First-principles data

1. ordered InP0.8As0.2(100) in Imm2, orthorhombic, 4.2 Å film: DFT (r2SCAN) E_vac − E_CBM 3.51 eV
2. CaCuO2 in P4/mmm, In substituting for Cu, 1 in 8: r2SCAN+SOC N(E) within ~0.4 eV of EF 0.150 states/eV per atom
3. Ga7AsSb6 in Cm, P substituting for Sb (site 3 of 6), 1 in 18: PET-OMat-S (machine-learned potential) energy of substitution -0.30 eV
4. A-gadolinium sesquioxide: DFT (LDA) largest single-site spin moment (m_max) 6.778 Bohr magnetons